DFT results

| Compound | Case | Method | Remark | Adsorption energy (negative if bound) [eV] |
|---|---|---|---|---|
| HfCp(NMe2)3 adsorbed on hydroxylated monoclinic ZrO2(-111), with 4.5 bridging OH per nm² | coverage 0.75 per nm², intact | r²SCAN+rVV10 | not checked against measurements; partly dissociated, with a bond stretched by over 18%; at best metastable, as a reacted form is lower in r2SCAN+rVV10; a bond of the surface opens | -1.81 |
| BCl₃ on the bare (110) surface of rutile GeO₂ | molecular adsorption, coverage 0.93 nm⁻² | HSE06-D3//r²SCAN+rVV10 | not checked against measurements; depends on the slab's thickness; at best metastable, as a reacted form is lower in r2SCAN+rVV10 | -0.75 |
| Ru(EtCp)2 adsorbed on fluorinated anatase TiO2(101), with 5.2 terminal F and 5.2 bridging F per nm² | molecular adsorption, coverage 0.86 nm⁻² | RPBE-D3//r²SCAN+rVV10 | not checked against measurements; its spin isn't that in which it was relaxed; the gap nearly closes, so it's sensitive to the cell and method | -1.21 |
| chd adsorbed on Mo(110) precovered with 8.0 Cl per nm² | 1.12 nm² cell, chd: 1,3-cyclohexadiene | RPBE//rev-vdW-DF2 | the same calculation in rev-vdW-DF2 missed its lab check on clean surfaces | 0.23 |